Simulation summary

| Compound | Symmetry | Theory | Near-Fermi-level density of states (DOS, window half-width ≈ 0.4 eV) [states/eV per atom] |
|---|---|---|---|
| BaInAuGe2 | I4mm | HSE12s | 0.317 |